DFT results

fluorinated wurtzite ZnO(10-10) with 11.9 F per nm², surface Zn atom (bonded to O and F, and to C of the adsorbate; 0.1 Å below the adsorbate-free surface's top heavy atom) beside reacted InMe3 (split into C2H6In (on F and O) and CH3 (on Zn)), coverage 0.75 per nm²; HSE06 ΔSCF on r2SCAN+rVV10 geometries (remark: its lab check passed, but had no case like this; the surface is metastable, as it has a lower form; other products may be lower); Zn 2p3/2 BE shift from the substrate signal: 0.57 eV
Ni_W–V_S complex in free-standing monolayer 2H-WS2; rev-vdW-DF2 (remark: such values missed their lab check); donor level (+/0) above Ev: 0.14 eV; donor level (+/0) below Ec: 1.72 eV; vacuum-aligned ε(+1/0): -5.79 eV; acceptor level (0/−) above Ev: 1.39 eV; acceptor level (0/−) below Ec: 0.47 eV; vacuum-aligned ε(0/-1): -4.54 eV
Si0.5Ge0.5(100), with OH on each dimer's Si and H on its Ge, on alternate sides of the row, band of the antisymmetric C-H stretch of CH3 bonded to N (the lower in wavenumber of 2 such; 8 modes per cell) at the reacting site after the step O-H* + Hf(NMe2)4 → O-Hf(NMe2)3* + HNMe2, 1.2 nm² cell; DFT-PBEsol (remark: one random arrangement of the alloy; the product may have lower forms); bond length averaged over the stretching bonds: 1.111 angstrom
amorphous indium gallium zinc oxide with an atomic ratio of In:Ga:Zn = 2:1:2, O atom (bonded to 1 In and 2 Ga; 3.55 Å from the defect) at an O vacancy (charge +2; the missing O was bonded to 1 In, 1 Ga and 2 Zn; nearest metals Ga at 2.1 Å, Zn at 2.4 Å, In at 2.6 Å, Zn at 2.8 Å and In at 3.1 Å); DFT-r2SCAN (remark: such values missed their lab check; a learned potential made the glass; includes a lasting rearrangement of the glass); C_Q (e²qQ/h) of ¹⁷O: 3.88 MHz; electric-field-gradient (EFG) asymmetry η: 0.77
interstitial O in amorphous In-Ga-Zn oxide (In:Ga:Zn = 2:1:1), at a site where it rests at charge 0 as a peroxide ion, with O bonded to In at 2.12 Å, In at 2.22 Å, and O bonded to Zn at 2.01 Å, In at 2.16 Å, Fermi level at the conduction band minimum, against ½O2; DFT-r2SCAN (remark: a learned potential made the glass; not checked against measurements, and a related check on crystals missed; one site in one model); E_form, charge state -2: 0.01 eV
first intermediate in the aqueous cleavage of the Si-Si bond of Si(OH)2-Si on an edge of a ten-atom cage cut from silicon and capped with H, as on a (100) face (a cluster model of silicon) by OH⁻ with N(CH3)4⁺, 3 further explicit waters, etchant at 1 mol/L, its parts already together, associative path; at this point: adduct; ωB97M-V/SMD//B3LYP-D4; Si–Si(leaving group) Wiberg bond index: 0.70; central Si atomic charge (IAO): 1.26 e; IAO atomic charge on the departing Si atom: -0.12 e
homogeneous gas reaction in which BH2Br and SiH4 swap ligands to yield BH3 and SiH3Br; PW6B95-D3(BJ)//ωB97X-D3(BJ) (remark: not checked against measurements); ΔH_rxn at 298 K: 7.9 kJ/mol
gas-phase reaction Rh(C5Me5)(CO)2 → Rh(CO)2 + C5Me5; a collision-limit estimate on ωB97M-V//PBE0-D3(BJ) (remark: not checked against measurements; unsure, as CCSD(T) disagrees); log10 of an upper bound on the high-pressure rate constant in s⁻¹ at 200 °C: -18.9; log10 of an upper bound on the high-pressure rate constant in s⁻¹ at 300 °C: -12.1; log10 of an upper bound on the high-pressure rate constant in s⁻¹ at 400 °C: -7.3